DFT results

[r2SCAN+rVV10] NO on clean Ru(0001), coverage 0.99 per nm², intact: shortest N-Ru bond length between adsorbate and surface = 2.02 Å, largest N-O bond length change upon adsorption = 0.074 Å